compound & system & functional & remark & log10 of the pre-exponential factor in s⁻¹ at 900 °C, including the zero-point contribution \\
\hline
hydrogenated amorphous silicon carbide (SiC:H) with 42% H (modelled as Si40C44H60) & reaction Si-CH3 + H2O → Si-OH + CH4 of one molecule with one Si-CH3 bond, at one 1.88 Å bond picked for a low transition state, with the attacked Si bonded to 2 C and 2 Si, and the leaving C to 3 H and 1 Si at angles of 108°, 109° and 114° to the bond & transition-state theory on r2SCAN+rVV10 & not checked against measurements; the glass is a bond-switching model; no tunnelling or back reaction & 11.5 \\